Simulation summary

triclinic MgW3O8 [P-1, #2] by DFT-r2SCAN → magnetic moment 0.00 μ_B/atom
rhombohedral SrSn2Bi2 [R-3m, #166] by DFT-r2SCAN → magnetic moment 0.00 μ_B/atom